Relaxed structures from a DFT study of these cases:
- bis(ethylbenzene)molybdenum adsorbed on β-Si3N4(0001) with 6.0 OH and 6.0 NH per nm²
- the reaction O-H* + Mo(PhEt)2 → O-Mo(PhEt)(PhEt·H)* (Mo(PhEt)2 = bis(ethylbenzene)molybdenum) on β-Si3N4(0001) with 6.0 OH and 6.0 NH per nm²
- the reaction Mo(PhEt)2 → Mo(PhEt)* + PhEt (Mo(PhEt)2 = bis(ethylbenzene)molybdenum) on β-Si3N4(0001) with 6.0 OH and 6.0 NH per nm²
- the reaction N-H* + Mo(PhEt)2 → N-Mo(PhEt)(PhEt·H)* (Mo(PhEt)2 = bis(ethylbenzene)molybdenum) on β-Si3N4(0001) with 6.0 OH and 6.0 NH per nm²

They can include metastable forms and reference structures, such as a clean host or a free molecule. Learned potentials proposed many of the starting structures, and made any amorphous part.

A slab (C16H56MoN60O9Si45), relaxed in r2SCAN+rVV10 with the first 60 atoms held:
187
Lattice="13.1581 0 0 -6.5791 11.3953 0 0 0 30" pbc="T T F"
H 10.907 0.976 6
H 6.859 1.361 6
H 1.971 1.461 6
H 4.328 4.775 6
H 0.28 5.159 6
H 8.55 5.26 6
H -2.251 8.573 6
H 6.859 8.958 6
H 1.971 9.058 6
H 4.546 1.866 6.36
H -0.657 2.727 6.36
H 9.268 3.005 6.359
H -2.033 5.664 6.36
H 5.922 6.525 6.36
H 2.69 6.803 6.359
H 4.546 9.463 6.36
H -0.657 10.323 6.36
H -3.89 10.602 6.359
N 8.772 0 7.197
Si 10.487 0.212 7.197
Si 7.731 1.378 7.197
Si 1.52 2.207 7.197
N -0.203 2.392 7.197
N 4.609 2.426 7.197
N 8.752 2.779 7.197
N 2.193 3.798 7.197
Si 3.908 4.011 7.197
Si 1.152 5.177 7.197
Si 8.099 6.006 7.197
N -1.97 6.225 7.197
N 6.376 6.19 7.197
N 2.173 6.577 7.197
N -4.386 7.597 7.197
Si -2.672 7.809 7.197
Si 7.731 8.975 7.197
Si 1.52 9.804 7.197
N -0.203 9.989 7.197
N 4.609 10.023 7.197
N -4.406 10.375 7.197
N 4.386 0 8.649
N 10.985 1.02 8.649
N 1.97 1.372 8.649
N 6.782 1.406 8.649
Si 5.059 1.591 8.649
Si -1.152 2.42 8.649
Si 9.251 3.586 8.649
N -2.193 3.798 8.649
N 4.406 4.818 8.649
N 0.203 5.205 8.649
N 8.549 5.171 8.649
Si -1.52 5.39 8.649
Si 5.427 6.218 8.649
Si 2.672 7.384 8.649
N 4.386 7.597 8.649
N -2.173 8.617 8.649
N 1.97 8.969 8.649
N 6.782 9.003 8.649
Si 5.059 9.188 8.649
Si -1.152 10.017 8.649
Si -3.908 11.183 8.649
N 8.774 0.004 10.118
Si 10.493 0.201 10.099
Si 7.738 1.391 10.101
Si 1.505 2.21 10.098
N -0.221 2.402 10.1
N 4.614 2.405 10.103
N 8.767 2.791 10.1
N 2.193 3.799 10.12
Si 3.915 3.993 10.099
Si 1.161 5.19 10.099
Si 8.082 6.005 10.098
N -1.966 6.21 10.102
N 6.357 6.191 10.101
N 2.187 6.589 10.1
N 8.767 7.594 10.118
Si -2.671 7.798 10.097
Si 7.738 8.986 10.095
Si 1.511 9.808 10.096
N -0.217 9.99 10.1
N 4.616 10.008 10.099
N -4.399 10.388 10.096
N 11.002 0.998 11.55
N 1.941 1.376 11.549
N 8.52 5.17 11.55
N -2.189 8.602 11.547
N 1.988 8.987 11.536
N 6.794 9.018 11.544
N 6.799 1.425 11.553
Si 5.079 1.577 11.568
Si -1.162 2.411 11.565
Si 9.245 3.599 11.565
N 4.416 4.788 11.552
N 0.22 5.232 11.552
Si -1.5 5.396 11.569
Si 5.413 6.197 11.564
Si 2.669 7.406 11.56
Si 5.074 9.182 11.56
Si -1.159 9.996 11.566
Si -3.916 11.2 11.558
N -2.192 3.806 11.671
N 4.39 7.592 11.665
N -2.198 11.388 11.658
N -0.131 9.98 12.918
Si 10.479 0.225 13.018
Si 7.724 1.344 13.027
Si 1.54 2.217 13.016
N -0.164 2.422 12.971
N 4.569 2.438 12.973
N 8.759 2.725 12.967
Si 3.893 4.013 13.018
Si 1.155 5.159 13.016
Si 8.108 6.006 13.014
N 6.405 6.205 12.976
N -2.011 6.258 12.983
N 2.178 6.537 12.97
Si -2.701 7.834 13.009
Si 7.723 8.952 13.007
Si 1.547 9.815 13.004
N 4.579 10.041 12.973
N -4.416 10.332 12.963
N 8.786 0 13.148
N 2.195 3.799 13.143
N 8.758 7.587 13.144
H 4.118 1.816 13.642
H 9.532 2.627 13.625
H -0.465 3.138 13.633
H -2.496 5.625 13.619
H 2.952 6.442 13.628
H 6.102 6.924 13.632
H 4.095 9.423 13.625
H -3.628 10.228 13.602
H -0.622 10.112 13.794
H 11.857 1.406 14.241
H 8.468 4.221 14.223
H 5.265 5.192 14.247
H 1.877 8.035 14.226
O -2.232 8.815 14.219
H 6.01 9.552 14.221
H 1.875 0.442 14.259
O 10.943 1.09 14.323
O 2.065 1.392 14.324
H 6.046 1.988 14.27
O 4.348 4.881 14.325
O 0.177 5.11 14.322
O 8.639 5.174 14.319
H -0.554 5.746 14.257
O 6.744 8.92 14.317
O 2.067 8.984 14.314
O 6.777 1.356 14.351
H -2.415 8.642 15.172
H -0.417 7.651 15.63
H -2.361 10.981 15.594
H -2.6 6.396 15.864
H -4.529 9.713 15.857
H 6.41 0.152 16.629
H 4.883 2.159 16.568
H 2.109 6.96 16.565
C -0.847 7.47 16.611
C -2.72 10.704 16.581
C -2.076 6.773 16.736
H 1.143 9.286 16.714
C -3.94 9.996 16.723
H 6.48 2.553 17.215
H 3.256 8.12 17.247
C 5.571 1.978 17.398
C 2.304 7.616 17.417
C 5.885 0.486 17.527
C 1.172 8.632 17.589
C -0.158 7.957 17.75
C -1.943 11.07 17.708
Mo -2.297 8.797 17.793
C -2.635 6.555 18.017
C -4.403 9.644 18.013
H 9.581 6.03 18.116
H 7.831 9.091 18.125
H 5.094 2.361 18.302
H 2.401 6.98 18.3
H 6.555 0.316 18.375
H 1.365 9.266 18.459
C -0.724 7.717 19.029
C -2.429 10.724 18.995
C -1.951 7.022 19.165
C -3.648 10.019 19.151
H -0.217 8.093 19.911
H -1.842 10.983 19.87
H -2.376 6.865 20.149
H -3.988 9.741 20.141

A slab (C16H56MoN60O9Si45), relaxed in r2SCAN+rVV10 with the first 60 atoms held:
187
Lattice="13.1581 0 0 -6.5791 11.3953 0 0 0 30" pbc="T T F"
H 10.907 0.976 6
H 6.859 1.361 6
H 1.971 1.461 6
H 4.328 4.775 6
H 0.28 5.159 6
H 8.55 5.26 6
H -2.251 8.573 6
H 6.859 8.958 6
H 1.971 9.058 6
H 4.546 1.866 6.36
H -0.657 2.727 6.36
H 9.268 3.005 6.359
H -2.033 5.664 6.36
H 5.922 6.525 6.36
H 2.69 6.803 6.359
H 4.546 9.463 6.36
H -0.657 10.323 6.36
H -3.89 10.602 6.359
N 8.772 0 7.197
Si 10.487 0.212 7.197
Si 7.731 1.378 7.197
Si 1.52 2.207 7.197
N -0.203 2.392 7.197
N 4.609 2.426 7.197
N 8.752 2.779 7.197
N 2.193 3.798 7.197
Si 3.908 4.011 7.197
Si 1.152 5.177 7.197
Si 8.099 6.006 7.197
N -1.97 6.225 7.197
N 6.376 6.19 7.197
N 2.173 6.577 7.197
N -4.386 7.597 7.197
Si -2.672 7.809 7.197
Si 7.731 8.975 7.197
Si 1.52 9.804 7.197
N -0.203 9.989 7.197
N 4.609 10.023 7.197
N -4.406 10.375 7.197
N 4.386 0 8.649
N 10.985 1.02 8.649
N 1.97 1.372 8.649
N 6.782 1.406 8.649
Si 5.059 1.591 8.649
Si -1.152 2.42 8.649
Si 9.251 3.586 8.649
N -2.193 3.798 8.649
N 4.406 4.818 8.649
N 0.203 5.205 8.649
N 8.549 5.171 8.649
Si -1.52 5.39 8.649
Si 5.427 6.218 8.649
Si 2.672 7.384 8.649
N 4.386 7.597 8.649
N -2.173 8.617 8.649
N 1.97 8.969 8.649
N 6.782 9.003 8.649
Si 5.059 9.188 8.649
Si -1.152 10.017 8.649
Si -3.908 11.183 8.649
N 8.772 0 10.118
Si 10.492 0.199 10.099
Si 7.741 1.391 10.097
Si 1.504 2.209 10.098
N -0.222 2.396 10.101
N 4.613 2.409 10.099
N 8.767 2.792 10.101
N 2.193 3.798 10.117
Si 3.913 3.997 10.098
Si 1.161 5.188 10.097
Si 8.084 6.008 10.098
N -1.965 6.206 10.102
N 6.358 6.197 10.1
N 2.187 6.589 10.1
N -4.387 7.597 10.12
Si -2.666 7.794 10.096
Si 7.739 8.987 10.099
Si 1.505 9.807 10.098
N -0.221 9.995 10.099
N 4.614 10.006 10.101
N -4.394 10.388 10.1
N 1.945 1.376 11.547
N 6.798 1.427 11.545
N 4.417 4.794 11.548
N 0.22 5.223 11.547
N 8.522 5.175 11.549
N -2.167 8.595 11.543
N 1.942 8.973 11.549
N 10.992 0.996 11.551
Si 5.078 1.587 11.562
Si -1.164 2.404 11.568
Si 9.244 3.604 11.567
Si -1.5 5.388 11.57
Si 5.415 6.205 11.564
Si 2.663 7.403 11.565
N 6.798 9.024 11.551
Si 5.078 9.185 11.566
Si -1.165 10.003 11.562
Si -3.915 11.201 11.564
N 4.385 0 11.664
N -2.193 3.799 11.671
N 4.385 7.597 11.666
Si 10.468 0.223 13.018
Si 7.727 1.356 13.013
Si 1.539 2.216 13.013
N -0.164 2.408 12.969
N 4.571 2.445 12.969
N 8.749 2.734 12.972
Si 3.892 4.021 13.013
Si 1.152 5.154 13.01
Si 8.118 6.017 13.014
N 6.413 6.217 12.969
N -2.004 6.257 12.967
N 2.171 6.535 12.972
Si -2.691 7.824 13.009
Si 7.729 8.958 13.019
Si 1.535 9.813 13.016
N -0.169 10.014 12.969
N 4.57 10.044 12.973
N -4.406 10.334 12.971
N 8.77 -0.001 13.137
N 2.197 3.797 13.129
N -4.387 7.599 13.146
H 4.102 1.826 13.63
H 9.514 2.647 13.641
H 2.94 6.441 13.636
H 6.108 6.928 13.634
H 4.107 9.424 13.637
H -3.639 10.245 13.637
H -0.467 10.736 13.627
H -0.481 3.096 13.652
H -2.411 5.639 13.668
H 6.012 1.944 14.238
H -1.323 9.03 14.22
H 1.867 0.455 14.281
O 10.892 1.085 14.336
O 6.733 1.297 14.306
O 2.073 1.401 14.324
H 8.439 4.24 14.262
O 4.343 4.891 14.319
O 0.208 5.063 14.331
H 5.261 5.199 14.252
O 8.637 5.189 14.321
H 1.864 8.039 14.255
O -2.24 8.715 14.301
O 6.752 8.914 14.326
O 2.063 8.987 14.321
H 6.028 9.556 14.263
H 11.816 1.368 14.353
H -0.463 5.744 14.454
H -1.897 3.726 15.623
H -1.055 7.207 15.89
H 8.995 2.117 16.069
H 0.532 3.297 16.105
H -3.443 7.031 16.361
C -1.561 3.554 16.644
H 9.094 4.595 16.628
H 7.451 2.721 16.688
H 1.287 6.727 16.664
H -2.91 9.456 16.798
C 8.497 2.543 16.944
C -0.192 3.301 16.911
C -0.845 7.043 16.943
H -4.629 9.105 17.023
C 9.189 3.828 17.399
C 0.477 6.794 17.382
C -3.321 7.409 17.381
C -3.627 8.908 17.411
H 8.528 1.781 17.725
C 10.642 3.607 17.697
C -1.931 7.101 17.86
H 9.116 6.871 18.003
Mo -0.851 5.105 18.135
C 0.239 3.103 18.245
H 8.696 4.22 18.294
H -3.571 9.298 18.429
H 1.288 2.933 18.454
C 0.736 6.609 18.763
C 11.093 3.396 19.027
H 1.743 6.406 19.105
C -1.652 6.925 19.242
C -0.7 3.15 19.304
C -0.331 6.684 19.693
H 10.377 3.447 19.841
H -2.467 6.961 19.956
H -0.371 3.013 20.328
H -0.14 6.537 20.749

A slab (C16H56MoN60O9Si45), relaxed in r2SCAN+rVV10 with the first 60 atoms held:
187
Lattice="13.1581 0 0 -6.5791 11.3953 0 0 0 30" pbc="T T F"
H 10.907 0.976 6
H 6.859 1.361 6
H 1.971 1.461 6
H 4.328 4.775 6
H 0.28 5.159 6
H 8.55 5.26 6
H -2.251 8.573 6
H 6.859 8.958 6
H 1.971 9.058 6
H 4.546 1.866 6.36
H -0.657 2.727 6.36
H 9.268 3.005 6.359
H -2.033 5.664 6.36
H 5.922 6.525 6.36
H 2.69 6.803 6.359
H 4.546 9.463 6.36
H -0.657 10.323 6.36
H -3.89 10.602 6.359
N 8.772 0 7.197
Si 10.487 0.212 7.197
Si 7.731 1.378 7.197
Si 1.52 2.207 7.197
N -0.203 2.392 7.197
N 4.609 2.426 7.197
N 8.752 2.779 7.197
N 2.193 3.798 7.197
Si 3.908 4.011 7.197
Si 1.152 5.177 7.197
Si 8.099 6.006 7.197
N -1.97 6.225 7.197
N 6.376 6.19 7.197
N 2.173 6.577 7.197
N -4.386 7.597 7.197
Si -2.672 7.809 7.197
Si 7.731 8.975 7.197
Si 1.52 9.804 7.197
N -0.203 9.989 7.197
N 4.609 10.023 7.197
N -4.406 10.375 7.197
N 4.386 0 8.649
N 10.985 1.02 8.649
N 1.97 1.372 8.649
N 6.782 1.406 8.649
Si 5.059 1.591 8.649
Si -1.152 2.42 8.649
Si 9.251 3.586 8.649
N -2.193 3.798 8.649
N 4.406 4.818 8.649
N 0.203 5.205 8.649
N 8.549 5.171 8.649
Si -1.52 5.39 8.649
Si 5.427 6.218 8.649
Si 2.672 7.384 8.649
N 4.386 7.597 8.649
N -2.173 8.617 8.649
N 1.97 8.969 8.649
N 6.782 9.003 8.649
Si 5.059 9.188 8.649
Si -1.152 10.017 8.649
Si -3.908 11.183 8.649
N 8.772 0 10.121
Si 10.493 0.198 10.098
Si 7.741 1.391 10.098
Si 1.509 2.212 10.099
N -0.218 2.396 10.101
N 4.615 2.414 10.096
N 8.769 2.789 10.1
N 2.192 3.803 10.12
Si 3.913 3.999 10.095
Si 1.159 5.192 10.097
Si 8.085 6.006 10.1
N -1.967 6.206 10.1
N 6.359 6.192 10.099
N 2.184 6.592 10.101
N -4.384 7.594 10.119
Si -2.664 7.797 10.103
Si 7.738 8.981 10.097
Si 1.5 9.807 10.098
N -0.224 9.995 10.103
N 4.613 10.005 10.1
N -4.399 10.387 10.099
N 1.964 1.392 11.55
N 6.8 1.431 11.548
N 4.413 4.8 11.543
N 0.217 5.23 11.549
N 6.79 8.98 11.539
N 10.998 0.993 11.551
Si 5.078 1.589 11.556
Si -1.158 2.4 11.566
Si 9.247 3.6 11.565
N 8.52 5.168 11.551
Si -1.507 5.389 11.566
Si 5.415 6.209 11.561
Si 2.661 7.407 11.563
N -2.165 8.592 11.555
N 1.938 8.975 11.551
Si 5.079 9.18 11.561
Si -1.174 10.006 11.568
Si -3.921 11.198 11.566
N 4.383 0.007 11.656
N -2.188 3.794 11.67
N 4.38 7.596 11.665
N -4.444 10.317 12.919
Si 10.469 0.22 13.016
Si 7.728 1.358 13.017
Si 1.552 2.215 13.013
N -0.156 2.414 12.978
N 4.572 2.454 12.961
N 8.759 2.73 12.971
Si 3.889 4.028 13.003
Si 1.148 5.167 13.011
Si 8.114 6.007 13.02
N -2.021 6.246 12.968
N 6.406 6.21 12.975
N 2.173 6.541 12.973
Si -2.698 7.834 13.032
Si 7.727 8.949 13.01
Si 1.53 9.817 13.018
N -0.172 10.02 12.971
N 4.569 10.04 12.968
N 8.771 0 13.145
N 2.19 3.812 13.149
N 8.764 7.586 13.151
H 4.089 1.819 13.598
H 9.531 2.632 13.632
H -0.465 3.152 13.61
H -2.491 5.625 13.627
H 2.95 6.442 13.627
H 6.114 6.941 13.624
H 4.103 9.418 13.629
H -0.485 10.722 13.641
H -4.081 10.672 13.795
O 2.149 1.318 14.235
H 8.447 4.219 14.237
H 5.267 5.226 14.204
H -0.58 5.754 14.22
H 1.867 8.034 14.233
H 6.023 9.561 14.227
O 10.918 1.093 14.32
O 6.749 1.321 14.322
H 11.836 1.399 14.258
H 6.019 1.957 14.25
O 4.355 4.898 14.308
O 0.161 5.128 14.315
O 8.629 5.17 14.324
O 6.748 8.921 14.32
H -1.3 8.971 14.262
O 2.053 8.983 14.321
O -2.209 8.648 14.354
H 2.091 1.602 15.177
H 0.189 2.714 15.682
H 4.047 2.742 15.703
H 0.258 0.192 15.817
H 4.055 0.223 15.866
C 0.253 2.209 16.642
H -1.649 4.522 16.568
C 0.279 0.793 16.72
C 3.978 2.248 16.667
H 5.887 4.622 16.747
C 3.988 0.834 16.761
H 0.823 4.837 16.848
H 3.389 4.858 16.797
H -1.28 6.061 17.353
C -1.232 4.976 17.47
H 5.399 6.155 17.481
C 5.375 5.07 17.602
C 0.209 4.509 17.69
C 3.936 4.559 17.695
Mo 2.111 1.606 17.835
C 0.298 3.015 17.808
C 3.884 3.065 17.823
C 0.352 0.161 17.982
C 3.908 0.212 18.029
H 6.968 10.476 18.046
H -2.672 10.528 18.105
H -1.872 4.693 18.308
H 5.943 4.813 18.498
H 0.621 4.969 18.592
H 3.43 5.013 18.551
C 0.357 2.364 19.067
C 3.82 2.426 19.089
C 0.383 0.95 19.157
C 3.836 1.013 19.194
H 0.405 2.962 19.971
H 3.74 3.032 19.985
H 0.456 0.473 20.127
H 3.761 0.544 20.168

A slab (C16H56MoN60O9Si45), relaxed in r2SCAN+rVV10 with the first 60 atoms held:
187
Lattice="13.1581 0 0 -6.5791 11.3953 0 0 0 30" pbc="T T F"
H 10.907 0.976 6
H 6.859 1.361 6
H 1.971 1.461 6
H 4.328 4.775 6
H 0.28 5.159 6
H 8.55 5.26 6
H -2.251 8.573 6
H 6.859 8.958 6
H 1.971 9.058 6
H 4.546 1.866 6.36
H -0.657 2.727 6.36
H 9.268 3.005 6.359
H -2.033 5.664 6.36
H 5.922 6.525 6.36
H 2.69 6.803 6.359
H 4.546 9.463 6.36
H -0.657 10.323 6.36
H -3.89 10.602 6.359
N 8.772 0 7.197
Si 10.487 0.212 7.197
Si 7.731 1.378 7.197
Si 1.52 2.207 7.197
N -0.203 2.392 7.197
N 4.609 2.426 7.197
N 8.752 2.779 7.197
N 2.193 3.798 7.197
Si 3.908 4.011 7.197
Si 1.152 5.177 7.197
Si 8.099 6.006 7.197
N -1.97 6.225 7.197
N 6.376 6.19 7.197
N 2.173 6.577 7.197
N -4.386 7.597 7.197
Si -2.672 7.809 7.197
Si 7.731 8.975 7.197
Si 1.52 9.804 7.197
N -0.203 9.989 7.197
N 4.609 10.023 7.197
N -4.406 10.375 7.197
N 4.386 0 8.649
N 10.985 1.02 8.649
N 1.97 1.372 8.649
N 6.782 1.406 8.649
Si 5.059 1.591 8.649
Si -1.152 2.42 8.649
Si 9.251 3.586 8.649
N -2.193 3.798 8.649
N 4.406 4.818 8.649
N 0.203 5.205 8.649
N 8.549 5.171 8.649
Si -1.52 5.39 8.649
Si 5.427 6.218 8.649
Si 2.672 7.384 8.649
N 4.386 7.597 8.649
N -2.173 8.617 8.649
N 1.97 8.969 8.649
N 6.782 9.003 8.649
Si 5.059 9.188 8.649
Si -1.152 10.017 8.649
Si -3.908 11.183 8.649
N 8.772 0 10.118
Si 10.492 0.199 10.099
Si 7.74 1.39 10.098
Si 1.504 2.211 10.096
N -0.221 2.397 10.1
N 4.614 2.409 10.1
N 8.765 2.791 10.1
N 2.193 3.8 10.12
Si 3.914 3.997 10.098
Si 1.161 5.191 10.099
Si 8.084 6.008 10.097
N -1.966 6.206 10.101
N 6.358 6.196 10.098
N 2.187 6.591 10.103
N -4.386 7.597 10.118
Si -2.665 7.795 10.098
Si 7.74 8.987 10.098
Si 1.505 9.806 10.099
N -0.22 9.993 10.1
N 4.614 10.006 10.101
N -4.392 10.387 10.099
N 10.991 0.997 11.549
N 1.946 1.377 11.543
N 6.8 1.428 11.55
N 0.22 5.223 11.55
N 8.521 5.174 11.548
N -2.162 8.591 11.549
N 6.8 9.024 11.549
Si 5.08 1.586 11.562
Si -1.165 2.404 11.564
Si 9.243 3.603 11.566
N 4.417 4.794 11.552
Si -1.5 5.384 11.565
Si 5.412 6.209 11.557
Si 2.663 7.404 11.57
N 1.943 8.974 11.552
Si 5.079 9.189 11.569
Si -1.163 10.001 11.564
Si -3.911 11.203 11.56
N 4.388 0 11.66
N -2.194 3.798 11.665
N 4.385 7.6 11.666
Si 10.467 0.225 13.018
Si 7.728 1.36 13.019
Si 1.538 2.213 13.01
N -0.163 2.414 12.965
N 4.565 2.442 12.964
N 8.75 2.738 12.973
Si 3.887 4.014 13.012
Si 1.149 5.157 13.02
Si 8.117 6.02 13.01
N -2.011 6.243 12.97
N 6.41 6.224 12.963
N 2.17 6.531 12.97
Si -2.688 7.82 13.016
Si 7.735 8.963 13.014
Si 1.537 9.815 13.02
N -0.167 10.014 12.97
N 4.573 10.051 12.97
N -4.398 10.336 12.965
N 8.77 0.002 13.138
N 2.194 3.797 13.149
N -4.385 7.599 13.133
H 4.122 1.819 13.638
H 9.515 2.652 13.642
H -0.476 3.113 13.638
H -2.474 5.624 13.636
H 6.115 6.958 13.609
H -3.633 10.249 13.634
H -0.477 10.72 13.638
H 2.901 6.484 13.68
H 4.151 9.434 13.664
H 5.309 5.231 14.135
H -0.565 5.752 14.248
H 1.859 0.434 14.252
O 10.908 1.099 14.324
O 6.755 1.314 14.329
O 2.061 1.382 14.312
H 11.834 1.382 14.292
H 6.055 1.983 14.309
H 8.43 4.251 14.273
O 4.411 4.88 14.305
O 0.16 5.109 14.317
O 8.633 5.198 14.323
H 1.831 8.063 14.33
O -2.24 8.687 14.322
O 6.787 8.909 14.332
H -1.32 8.99 14.267
O 2.056 9.005 14.336
H 6.072 9.559 14.355
H 4.311 7.515 14.974
H 6.522 6.304 15.571
H 1.645 3.635 15.786
C 4.587 7.284 15.999
H 3.731 2.312 16.051
C 5.799 6.615 16.315
C 2.276 3.802 16.645
C 3.476 3.054 16.799
Mo 4.039 5.247 16.767
H 2.754 8.002 16.869
H 8.687 6.851 17.036
H 5.981 2.092 17.087
C 3.722 7.57 17.092
H 7.413 4.719 17.309
H 1.106 5.471 17.379
C 1.991 4.867 17.525
C 6.027 6.301 17.677
C 4.406 3.318 17.838
C 7.275 5.534 18.025
C 8.52 6.426 18.028
C 5.583 2.415 18.056
H 9.41 5.859 18.31
H 4.431 0.605 18.395
C 4.359 7.896 18.374
H 6.383 2.964 18.555
C 2.871 5.105 18.637
C 5.505 7.262 18.665
H 8.412 7.254 18.73
C 4.052 4.347 18.784
C 5.21 1.187 18.891
H 6.075 0.54 19.049
H 7.158 5.071 19.01
H 3.926 8.651 19.022
H 2.69 5.933 19.309
H 4.74 4.591 19.586
H 6.076 7.464 19.565
H 4.827 1.487 19.868

A slab (C16H56MoN60O9Si45), relaxed in r2SCAN+rVV10 with the first 60 atoms held:
187
Lattice="13.1581 0 0 -6.5791 11.3953 0 0 0 30" pbc="T T F"
H 10.907 0.976 6
H 6.859 1.361 6
H 1.971 1.461 6
H 4.328 4.775 6
H 0.28 5.159 6
H 8.55 5.26 6
H -2.251 8.573 6
H 6.859 8.958 6
H 1.971 9.058 6
H 4.546 1.866 6.36
H -0.657 2.727 6.36
H 9.268 3.005 6.359
H -2.033 5.664 6.36
H 5.922 6.525 6.36
H 2.69 6.803 6.359
H 4.546 9.463 6.36
H -0.657 10.323 6.36
H -3.89 10.602 6.359
N 8.772 0 7.197
Si 10.487 0.212 7.197
Si 7.731 1.378 7.197
Si 1.52 2.207 7.197
N -0.203 2.392 7.197
N 4.609 2.426 7.197
N 8.752 2.779 7.197
N 2.193 3.798 7.197
Si 3.908 4.011 7.197
Si 1.152 5.177 7.197
Si 8.099 6.006 7.197
N -1.97 6.225 7.197
N 6.376 6.19 7.197
N 2.173 6.577 7.197
N -4.386 7.597 7.197
Si -2.672 7.809 7.197
Si 7.731 8.975 7.197
Si 1.52 9.804 7.197
N -0.203 9.989 7.197
N 4.609 10.023 7.197
N -4.406 10.375 7.197
N 4.386 0 8.649
N 10.985 1.02 8.649
N 1.97 1.372 8.649
N 6.782 1.406 8.649
Si 5.059 1.591 8.649
Si -1.152 2.42 8.649
Si 9.251 3.586 8.649
N -2.193 3.798 8.649
N 4.406 4.818 8.649
N 0.203 5.205 8.649
N 8.549 5.171 8.649
Si -1.52 5.39 8.649
Si 5.427 6.218 8.649
Si 2.672 7.384 8.649
N 4.386 7.597 8.649
N -2.173 8.617 8.649
N 1.97 8.969 8.649
N 6.782 9.003 8.649
Si 5.059 9.188 8.649
Si -1.152 10.017 8.649
Si -3.908 11.183 8.649
N 8.771 0 10.118
Si 10.491 0.198 10.093
Si 7.739 1.392 10.099
Si 1.505 2.21 10.098
N -0.22 2.399 10.099
N 4.613 2.408 10.101
N 8.765 2.792 10.101
N 2.193 3.799 10.119
Si 3.914 3.997 10.099
Si 1.161 5.189 10.099
Si 8.084 6.008 10.099
N -1.964 6.207 10.102
N 6.358 6.196 10.099
N 2.187 6.59 10.1
N -4.386 7.597 10.12
Si -2.666 7.795 10.099
Si 7.74 8.987 10.099
Si 1.503 9.806 10.098
N -0.223 9.993 10.101
N 4.613 10.005 10.099
N -4.393 10.389 10.101
N 10.995 0.996 11.539
N 6.798 1.426 11.55
N 4.418 4.792 11.549
N 1.942 8.974 11.548
N 1.942 1.377 11.551
Si 5.077 1.586 11.565
Si -1.166 2.408 11.561
Si 9.243 3.606 11.566
N 0.222 5.227 11.552
N 8.52 5.175 11.551
Si -1.499 5.388 11.57
Si 5.414 6.204 11.562
Si 2.667 7.405 11.561
N -2.167 8.592 11.551
N 6.8 9.026 11.551
Si 5.08 9.185 11.563
Si -1.167 10 11.565
Si -3.916 11.202 11.566
N 4.384 -0.001 11.665
N -2.194 3.801 11.665
N 4.387 7.598 11.659
Si 10.466 0.222 12.999
Si 7.729 1.36 13.016
Si 1.535 2.222 13.015
N -0.167 2.427 12.965
N 4.57 2.444 12.972
N 8.753 2.734 12.97
Si 3.894 4.021 13.017
Si 1.159 5.165 13.017
Si 8.113 6.017 13.018
N -2.008 6.247 12.971
N 6.409 6.221 12.968
N 2.185 6.537 12.968
Si -2.69 7.817 13.02
Si 7.729 8.957 13.019
Si 1.534 9.813 13.015
N -0.169 10.013 12.97
N 4.567 10.043 12.966
N -4.405 10.334 12.974
N 8.77 -0.001 13.14
N 2.197 3.8 13.138
N 8.769 7.598 13.144
H 4.107 1.824 13.637
H 9.517 2.642 13.64
H -0.475 3.136 13.632
H 2.952 6.449 13.634
H 6.102 6.93 13.633
H 4.11 9.425 13.637
H -3.635 10.241 13.636
H -0.477 10.718 13.639
H -2.424 5.627 13.666
H 11.831 1.417 14.238
H 1.861 0.444 14.253
O 10.914 1.103 14.289
O 6.756 1.317 14.327
O 2.05 1.394 14.326
H 6.03 1.959 14.263
H 8.43 4.24 14.27
O 4.348 4.887 14.323
O 0.217 5.113 14.34
H 5.265 5.196 14.256
O 8.618 5.19 14.329
H 1.871 8.042 14.264
O -2.245 8.69 14.325
O 6.753 8.912 14.328
H -1.322 8.985 14.274
O 2.06 8.992 14.323
H 6.034 9.561 14.28
H -0.502 5.757 14.37
H 10.753 3.643 15.123
H -0.303 2.43 15.82
C -2.001 3.777 16.122
H 4.967 10.978 16.088
H 9.223 0.553 16.184
C -0.826 3.085 16.511
H 2.166 3.523 16.57
H 9.6 5.156 16.736
H 4.967 8.544 16.69
H 3.323 9.204 16.744
C -2.654 4.639 17.035
C 4.875 10.671 17.133
C 9.436 0.816 17.214
C 4.311 9.25 17.206
H 7.712 2.123 17.401
H 5.88 10.697 17.566
H 1.044 1.588 17.706
C 2.212 3.402 17.654
C 10.581 0.27 17.848
C -0.282 3.25 17.809
C 8.58 1.712 17.905
H 3.156 2.912 17.901
Mo 10.694 2.563 17.978
H 2.217 4.398 18.1
C 1.019 2.585 18.157
H 4.212 8.922 18.243
C -2.139 4.785 18.345
C -0.956 4.098 18.724
H -2.647 5.422 19.059
C 10.859 0.644 19.189
C 8.857 2.061 19.248
H 1.083 2.448 19.24
H 11.742 0.248 19.679
H -0.564 4.213 19.729
H 8.21 2.752 19.775
C 10.002 1.533 19.889
H 10.229 1.813 20.91
